According to PET-OMat-S (machine-learned potential), MoCo3Si5 (molybdenum cobalt silicide) (space group P3m1, trigonal) has an arithmetic mean of the Voigt and Reuss shear moduli of 78.00 GPa, an isotropic Young's modulus in the Voigt–Reuss–Hill (VRH) scheme of 201.2 GPa, a C11 of 258.8 GPa, a C12 of 99.14 GPa, a C13 of 112.8 GPa and a C33 of 267.5 GPa.
According to LDA, NaBaTiBiO6 (space group F-43m, cubic) ((001) in-plane biaxial strain of +1%) has a strain energy of 2.585 meV/atom and a ⟨σ∥⟩ (tension positive) of 3.412 GPa.
At the mBJ level, NiCdF6 (nickel cadmium fluoride) (space group R-3, rhombohedral) (+2% [0001] uniaxial strain) shows a theoretical energy gap of 3.61 eV.
According to r2SCAN+D3(BJ), C2CuN2Se2 (space group C2/m, monoclinic) has an a-axis lattice constant of 12.14 Å, a cell length b of 3.538 Å, a lattice constant c of 5.794 Å, a crystallographic density Dx of 3.668 g/cm3, an avg. NN distance rNN of 1.537 Å and an angle between the a and c axes of the conventional cell of 95.80 °.
According to LDA, Ba2SnTiO6 (space group Fm-3m) has an enthalpy of formation of -3.12 eV/atom.
According to mBJ, LaGaN2 (lanthanum gallium nitride) (space group P3121, trigonal) (-3.6% [0001] uniaxial strain) has a theoretical direct band gap of 3.512 eV.
At the PBEsol level, Mn2Mo3Pt2Ni3 (space group P4/mmm) (-1% biaxial strain in the (110) plane) shows a N(E) within ~0.2 eV of EF of 0.886 states/eV per atom, a spin polarization ratio near the Fermi energy of -6.72 %, a strain energy of 2.470 meV/atom and a ⟨σ∥⟩ (tension positive) of -3.091 GPa.
According to PET-OMat-S (machine-learned potential), La2PdPtGe2N2 (space group P-4m2, tetragonal) has an arithmetic mean of the Voigt and Reuss shear moduli of 41.69 GPa, an isotropic Young's modulus in the Voigt–Reuss–Hill (VRH) scheme of 112.2 GPa, a C11 of 132.6 GPa, a C12 of 102.6 GPa, a C13 of 107.6 GPa and a C33 of 231.7 GPa.